First-principles data

short-circuited Mo(110)/Pca2_1-Hf0.5Zr0.5O2(001)/Mo(110) heterostructure, 8 cation planes thick, ordered alloy, bcc Mo strained to fit the film, abrupt single-domain model, polarization counted from cubic fluorite, polarized from bottom to top, with one O vacancy between cation planes 3 and 4 from the bottom, on a site that is threefold in the bulk, one per 79 Å², neutral cell, planes counted from the interface that the polarization points away from
functional: r2SCAN+rVV10
remark: not checked against measurements; the defect is spread over several sites
mean net Bader charge on the cations of cation layer 1: 2.39 e
mean net Bader charge on the cations of cation layer 2: 2.66 e
mean net Bader charge on the cations of cation layer 3: 2.66 e
mean net Bader charge on the cations of cation layer 4: 2.66 e
mean net Bader charge on the cations of cation layer 5: 2.67 e
mean net Bader charge on the cations of cation layer 6: 2.67 e

short-circuited metal-insulator-metal stack (metal: Pt(111), insulator: wurtzite Al0.67Sc0.33N(0001)), 8 cation planes thick, ordered alloy with zigzag chains of the rarer cation, fcc Pt strained to fit the film, abrupt single-domain model, with Si in place of all the outermost cations at its top interface, polarized away from the top interface, planes counted from the interface that the polarization points away from
functional: r2SCAN+rVV10
remark: not checked against measurements
mean net Bader charge on the cations of cation layer 1: 2.81 e
mean net Bader charge on the cations of cation layer 2: 2.24 e
mean net Bader charge on the cations of cation layer 3: 2.23 e
mean net Bader charge on the cations of cation layer 4: 2.23 e
mean net Bader charge on the cations of cation layer 5: 2.22 e
mean net Bader charge on the cations of cation layer 6: 2.23 e

tetragonal KNbO3(001) film (space group P4mm) between two short-circuited VO2-terminated SrVO3(001) electrodes, 17 cation planes thick, ending in KO, cubic perovskite SrVO3 strained to fit the film, abrupt single-domain model, planes counted from the interface that the polarization points away from
functional: r2SCAN+rVV10
remark: not checked against measurements
mean net Bader charge on the cations of cation layer 1: 0.84 e
mean net Bader charge on the cations of cation layer 2: 2.84 e
mean net Bader charge on the cations of cation layer 3: 0.83 e
mean net Bader charge on the cations of cation layer 4: 2.85 e
mean net Bader charge on the cations of cation layer 5: 0.83 e
mean net Bader charge on the cations of cation layer 6: 2.85 e

polar o-phase (Pca21) Hf0.5Zr0.5O2 (001) layer between two grounded Si-terminated CoSi2 (001) contacts, 4 cation planes thick, ordered alloy, fluorite-type CoSi2 strained to fit the film, abrupt single-domain model, polarization counted from cubic fluorite, planes counted from the interface that the polarization points away from
functional: r2SCAN+rVV10
remark: not checked against measurements; the electrode is strained by up to 5.1%
mean net Bader charge on the cations of cation layer 1: 2.58 e
mean net Bader charge on the cations of cation layer 2: 2.67 e
mean net Bader charge on the cations of cation layer 3: 2.66 e
mean net Bader charge on the cations of cation layer 4: 2.30 e

short-circuited V/o-Hf0.5Zr0.5O2/V heterostructure (polar Pca2_1 phase, all layers (111)-oriented), 6 cation planes thick, ordered alloy, bcc V strained to fit the film, abrupt single-domain model, polarization counted from cubic fluorite, planes counted from the interface that the polarization points away from
functional: r2SCAN+rVV10
remark: not checked against measurements; an electrode reconstructed
mean net Bader charge on the cations of cation layer 1: 2.49 e
mean net Bader charge on the cations of cation layer 2: 2.67 e
mean net Bader charge on the cations of cation layer 3: 2.67 e
mean net Bader charge on the cations of cation layer 4: 2.67 e
mean net Bader charge on the cations of cation layer 5: 2.67 e
mean net Bader charge on the cations of cation layer 6: 2.38 e

wurtzite-phase Al0.67Sc0.33N (0001) layer between two grounded Si-terminated NiSi2 (111) contacts, 8 cation planes thick, ordered alloy with zigzag chains of the rarer cation, fluorite-type NiSi2 strained to fit the film, abrupt single-domain model, polarized from bottom to top, with one N moved from the film's outermost layer into the electrode at the bottom interface, one per 83 Å², neutral cell, planes counted from the interface that the polarization points away from
functional: r2SCAN+rVV10
remark: not checked against measurements; an electrode reconstructed; the defect is spread over several sites
mean net Bader charge on the cations of cation layer 1: 2.05 e
mean net Bader charge on the cations of cation layer 2: 2.23 e
mean net Bader charge on the cations of cation layer 3: 2.23 e
mean net Bader charge on the cations of cation layer 4: 2.23 e
mean net Bader charge on the cations of cation layer 5: 2.23 e
mean net Bader charge on the cations of cation layer 6: 2.23 e

a shorted capacitor of tetragonal (P4mm) BaTiO3 (001) between SrO-ended SrRuO3(001) electrodes, 17 cation planes thick, ending in TiO2, cubic perovskite SrRuO3 strained to fit the film, abrupt single-domain model, with Zr in place of all the outermost cations at its top interface, polarized toward the top interface, planes counted from the interface that the polarization points away from
functional: r2SCAN+rVV10
remark: not checked against measurements
mean net Bader charge on the cations of cation layer 1: 2.30 e
mean net Bader charge on the cations of cation layer 2: 1.56 e
mean net Bader charge on the cations of cation layer 3: 2.30 e
mean net Bader charge on the cations of cation layer 4: 1.56 e
mean net Bader charge on the cations of cation layer 5: 2.30 e
mean net Bader charge on the cations of cation layer 6: 1.56 e

a shorted capacitor of tetragonal (P4mm) PbTiO3 (001) between Pt(001) electrodes, 17 cation planes thick, ending in TiO2, fcc Pt strained to fit the film, abrupt single-domain model, planes counted from the interface that the polarization points away from
functional: r2SCAN+rVV10
remark: not checked against measurements
mean net Bader charge on the cations of cation layer 1: 2.23 e
mean net Bader charge on the cations of cation layer 2: 1.44 e
mean net Bader charge on the cations of cation layer 3: 2.29 e
mean net Bader charge on the cations of cation layer 4: 1.43 e
mean net Bader charge on the cations of cation layer 5: 2.29 e
mean net Bader charge on the cations of cation layer 6: 1.43 e

tetragonal (P4mm) KNbO3(001) sandwiched between short-circuited Pt(001) electrodes, 17 cation planes thick, ending in KO, fcc Pt strained to fit the film, abrupt single-domain model, planes counted from the interface that the polarization points away from
functional: r2SCAN+rVV10
remark: not checked against measurements
mean net Bader charge on the cations of cation layer 1: 0.80 e
mean net Bader charge on the cations of cation layer 2: 2.84 e
mean net Bader charge on the cations of cation layer 3: 0.83 e
mean net Bader charge on the cations of cation layer 4: 2.86 e
mean net Bader charge on the cations of cation layer 5: 0.83 e
mean net Bader charge on the cations of cation layer 6: 2.86 e

(0001)-oriented WZ AlN between two shorted SrVO3(001) electrodes terminated by VO2 planes, 8 cation planes thick, cubic perovskite SrVO3 strained to fit the film, abrupt single-domain model, planes counted from the interface that the polarization points away from
functional: r2SCAN+rVV10
remark: not checked against measurements; an electrode reconstructed
mean net Bader charge on the cations of cation layer 1: 2.39 e
mean net Bader charge on the cations of cation layer 2: 2.40 e
mean net Bader charge on the cations of cation layer 3: 2.40 e
mean net Bader charge on the cations of cation layer 4: 2.40 e
mean net Bader charge on the cations of cation layer 5: 2.40 e
mean net Bader charge on the cations of cation layer 6: 2.40 e

short-circuited Ru(0001)/Pca2_1-Hf0.5Zr0.5O2(111)/Ru(0001) heterostructure, 6 cation planes thick, ordered alloy, hcp Ru strained to fit the film, abrupt single-domain model, polarization counted from cubic fluorite, with 1/2 O removed and 1/2 F added for each outermost cation at its top interface, polarized away from the top interface, planes counted from the interface that the polarization points away from
functional: r2SCAN+rVV10
remark: not checked against measurements
mean net Bader charge on the cations of cation layer 1: 2.55 e
mean net Bader charge on the cations of cation layer 2: 2.67 e
mean net Bader charge on the cations of cation layer 3: 2.67 e
mean net Bader charge on the cations of cation layer 4: 2.67 e
mean net Bader charge on the cations of cation layer 5: 2.67 e
mean net Bader charge on the cations of cation layer 6: 2.51 e

short-circuited metal-insulator-metal stack (metal: Au(111), insulator: wurtzite GaN(0001)), film: 8 cation layers, single domain, electrodes: FCC Au strained to film, interfaces: abrupt, layer numbering: ascending in the direction of P
functional: r2SCAN+rVV10
remark: not checked against measurements
mean net Bader charge on the cations of cation layer 1: 1.62 e
mean net Bader charge on the cations of cation layer 2: 1.62 e
mean net Bader charge on the cations of cation layer 3: 1.62 e
mean net Bader charge on the cations of cation layer 4: 1.62 e
mean net Bader charge on the cations of cation layer 5: 1.62 e
mean net Bader charge on the cations of cation layer 6: 1.62 e

polar o-phase (Pca21) HfO2 (001) layer between two grounded Si-terminated CoSi2 (001) contacts, 8 cation planes thick, fluorite-type CoSi2 strained to fit the film, abrupt single-domain model, polarization counted from cubic fluorite, planes counted from the interface that the polarization points away from
functional: r2SCAN+rVV10
remark: not checked against measurements; the electrode is strained by up to 5.6%
mean net Bader charge on the cations of cation layer 1: 2.58 e
mean net Bader charge on the cations of cation layer 2: 2.66 e
mean net Bader charge on the cations of cation layer 3: 2.66 e
mean net Bader charge on the cations of cation layer 4: 2.66 e
mean net Bader charge on the cations of cation layer 5: 2.66 e
mean net Bader charge on the cations of cation layer 6: 2.66 e

tetragonal (P4mm) BaTiO3(001) sandwiched between short-circuited Fe(001) electrodes, 17 cation planes thick, ending in BaO, bcc Fe strained to fit the film, abrupt single-domain model, planes counted from the interface that the polarization points away from
functional: r2SCAN+rVV10
remark: not checked against measurements
mean net Bader charge on the cations of cation layer 1: 1.45 e
mean net Bader charge on the cations of cation layer 2: 2.27 e
mean net Bader charge on the cations of cation layer 3: 1.56 e
mean net Bader charge on the cations of cation layer 4: 2.28 e
mean net Bader charge on the cations of cation layer 5: 1.56 e
mean net Bader charge on the cations of cation layer 6: 2.29 e

polar o-phase (Pca21) HfO2 (111) layer between two grounded Si-terminated NiSi2 (111) contacts, 6 cation planes thick, fluorite-type NiSi2 strained to fit the film, abrupt single-domain model, polarization counted from cubic fluorite, planes counted from the interface that the polarization points away from
functional: r2SCAN+rVV10
remark: not checked against measurements; the electrode is strained by up to 6.5%
mean net Bader charge on the cations of cation layer 1: 2.58 e
mean net Bader charge on the cations of cation layer 2: 2.66 e
mean net Bader charge on the cations of cation layer 3: 2.66 e
mean net Bader charge on the cations of cation layer 4: 2.66 e
mean net Bader charge on the cations of cation layer 5: 2.66 e
mean net Bader charge on the cations of cation layer 6: 2.51 e

a shorted capacitor of tetragonal (P4mm) BaTiO3 (001) between Au(001) electrodes, 16 cation planes thick, ending in TiO2 below and BaO above, fcc Au strained to fit the film, abrupt single-domain model, polarized toward the top interface, reached by spontaneous reversal from the opposite polarity, planes counted from the interface that the polarization points away from
functional: r2SCAN+rVV10
remark: not checked against measurements
mean net Bader charge on the cations of cation layer 1: 2.24 e
mean net Bader charge on the cations of cation layer 2: 1.57 e
mean net Bader charge on the cations of cation layer 3: 2.29 e
mean net Bader charge on the cations of cation layer 4: 1.56 e
mean net Bader charge on the cations of cation layer 5: 2.30 e
mean net Bader charge on the cations of cation layer 6: 1.56 e